At the PET-OMAD-S (machine-learned potential) level, MgTe (R3m, rhombohedral) (remark: without LO-TO splitting) shows a top optical phonon of 264 cm⁻¹.

According to HSE06 hybrid DFT, WZr2 (C2/m, monoclinic) has a density of states within about 0.2 eV of the Fermi level of 1.013 states/eV per atom.

At the BEEF-vdW level, BaNa2HfSe3S (Cm) shows a computed band gap of 2.3 eV.

According to AM05, ZnCuTiMg (F-43m, cubic) (+3% isotropic strain within the (110) plane) has a density of states within about 0.2 eV of the Fermi level of 0.553 states/eV per atom, a mean Fermi velocity of 4.015 10⁵ m/s, an energy relative to the unstrained cell of 16.76 meV/atom and a mean in-plane stress, positive in tension of 5.710 GPa.

At the HISS level, Ni2NbSi2 (I4/mmm, tetragonal) shows a volume of 12 Å³ per atom.

At the HSE06 hybrid DFT level, Nb3ZrTa8 (C2/m, monoclinic) shows a volume of 18 Å³ per atom.

According to r2SCAN+D3(BJ), CdAt2 (R-3m) has a lowest optical phonon at the zone centre (negative if imaginary) of 38.35 cm⁻¹.

According to r2SCAN meta-GGA, Rh9V2Hf (P-3m1, trigonal) (remark: without LO-TO splitting) has a top optical phonon of 267 cm⁻¹.

According to DFT (PBEsol), ZnSe (uniaxial [110] strain of +0.5%) has an energy relative to the unstrained cell of 0.117 meV/atom and a uniaxial stress, positive in tension of 0.393 GPa.

At the DFT (PBEsol) level, ordered Li3Sb0.5As0.5 (P4/mmm, tetragonal) (m/n superlattice, m = 1, n = 1) shows a volume of 16 Å³ per atom.

According to HISS, Ge13C (I-4m2, tetragonal) (+1% isotropic strain within the (001) plane) (remark: doubtful) has a computed band gap of 0.4 eV.

At the r2SCAN meta-GGA level, TiP-type HfP (P63/mmc, hexagonal) shows a volume of 18 Å³ per atom.

According to r2SCAN meta-GGA, Au3In (I4/mmm) has a density of 15.94 g/cm³, a mean distance to the nearest neighbour of 2.919 Å, a lattice constant a of 4.250 Å, a lattice constant c of 16.28 Å and a mean distance from the Au site to its 12 nearest neighbours of 2.963 Å.

At the HSE06+D3 level, RuHfI6 (P-31m, trigonal) (+0.75% isotropic strain within the (0001) plane) shows a computed band gap of 2.4 eV.

According to rigid-ion Morse (force field), ZrZnO3 (Pnma, orthorhombic) has a bulk modulus of 117 GPa.

According to HISS, Sn2Ni2BaO7 (I4/mmm, tetragonal) (remark: not the ground state) has a net moment of 0.3 μB per atom.

At the HSE12s level, TaAs (I41md, tetragonal) shows a lowest optical phonon at the zone centre (negative if imaginary) of 129.6 cm⁻¹.

At the r2SCAN meta-GGA level, AgCu3Ba2O4 (C2/m, monoclinic) (uniaxial [010] strain of -2%) (remark: without LO-TO splitting) shows a top optical phonon of 616 cm⁻¹.

At the SCAN level, CuPt2Nb (Pmmm, orthorhombic) (with the lattice vectors of WPt2Cu) shows a density of states within about 0.2 eV of the Fermi level of 0.462 states/eV per atom and a mean Fermi velocity of 6.434 10⁵ m/s.

At the DFT (PBEsol) level, IrNiCu2 (Pmm2) shows an energy of formation of 0.1 eV per atom.

According to DFT-LDA, CaPbF4 (P4/mmm) has a highest zone-centre vibration of the computed cell of 378.5 cm⁻¹ and an energy of mixing from CaF2 and PbF2 in the Fm-3m structure of 20.57 meV/atom.

According to HISS+SOC, ZnCdAs2O7 (Cc) (remark: doubtful: the cell and its end members may not have kept one structure) has an energy of mixing from Zn2As2O7 and Cd2As2O7 in the C2/c structure of 12.38 meV/atom.

At the DFT (PBEsol) level, Hf3IrAl3Si2 (P-62m) shows a volume of 16 Å³ per atom.

According to WC, LiCsGeF6 (P312, trigonal) (+3% isotropic strain within the (0001) plane) has an energy relative to the unstrained cell of 3.176 meV/atom and a mean in-plane stress, positive in tension of 1.301 GPa.

According to BEEF-vdW, Ga2Au3Ba (P6/mmm, hexagonal) has a lowest optical phonon at the zone centre (negative if imaginary) of 12.59 cm⁻¹.

According to B1WC, CrCdF6 (R-3, rhombohedral) has a computed band gap of 2.5 eV.

At the MACE-MPA-0 (machine-learned potential) level, Zr2HfSiO8 (I-42m, tetragonal) (P = 10 GPa) shows a volume of 11 Å³ per atom.

According to HISS, BaGeN2 (P4/nmm, tetragonal) has a volume of 15 Å³ per atom.

At the LAK level, BeCs4As2 (R-3m, rhombohedral) shows a mean electron mass of 0.34 electron masses.

According to PET-OMat-S (machine-learned potential), YLi2O6I (R-3, rhombohedral) (P = 8 GPa) has a volume of 11 Å³ per atom.

At the EAM (force field) level, CoFe2 (P-3m1, trigonal) (-1.5% isotropic strain within the (0001) plane) shows a volume of 11 Å³ per atom.

At the r2SCAN+SOC level, Mg2Cu2Sr3P4 (P-3m1, trigonal) shows a volume of 22 Å³ per atom.